InGaZnO₄ (amorphous, low density, 5.53 g/cm³), O atom (bonded to 2 In and 1 Zn; 3.61 Å from the defect) at an O vacancy with one H 2.6 Å away (charge -1; as H on metal; the missing O was bonded to 2 In and 1 Zn; the metals nearest to the vacant site are In at 1.5 Å, In at 1.9 Å, Zn at 3.3 Å, Zn at 3.4 Å and Zn at 3.5 Å); LAK on r2SCAN geometries (remark: such values missed their lab check; a learned potential made the glass; the structure isn't a minimum in HSE06; metals trap two of the electrons, and in HSE06 such forms are almost never as stable as charge +1); quadrupole coupling C_Q of ¹⁷O 4.94 MHz